aluminum antimonide [F-43m], N substituting for Sb, charge q = 0, n_def = 1×10²⁰ cm⁻³ | r2SCAN + T-matrix and Boltzmann transport (remark: this method missed its lab check) | average inverse phonon lifetime due to defects at 0.5 THz: 0.063 ns⁻¹ | average inverse phonon lifetime due to defects at 1 THz: 1.3 ns⁻¹ | average inverse phonon lifetime due to defects at 1.5 THz: 12 ns⁻¹ | average inverse phonon lifetime due to defects at 2 THz: 50 ns⁻¹ | average inverse phonon lifetime due to defects at 3 THz: 140 ns⁻¹
one nickel atom on an unsupported 1H-WSe2 monolayer with two neighbouring columns of selenium removed | rev-vdW-DF2 on r2SCAN+rVV10 geometries (remark: not checked against measurements; assumes that the spin changes freely; leaving the opening costs more) | trans-sheet penetration energy barrier measured from the deepest adsorption or binding site: 1.00 eV
amorphous In-Ga-Zn oxide (In:Ga:Zn = 3:1:2), O atom (bonded to 1 Ga and 3 Zn; 3.10 Å from the defect) at an O vacancy holding one H (charge +1; as H on metal; the missing O was bonded to 1 In, 1 Ga and 2 Zn; nearest metals Ga at 1.7 Å, In at 2.2 Å, Zn at 2.9 Å, Zn at 3.0 Å and Zn at 3.0 Å) | r2SCAN (remark: such values missed their lab check; a learned potential made the glass; includes a lasting rearrangement of the glass) | ¹⁷O NMR quadrupolar coupling parameter C_Q: -3.23 MHz | asymmetry parameter of the nuclear quadrupole interaction: 0.75
alpha-quartz silicon dioxide, Cu substituting for Si, charge +1, spin 2, about C2 symmetry, nucleus: Si with 4 O at 1.60 to 1.65 Å, 3.08 Å from the atom with the most spin, mean of 2 alike | r2SCAN on HSE06 geometries (remark: a lower, rearranged state exists) | net spin within the atom's Voronoi cell: -0.001 electrons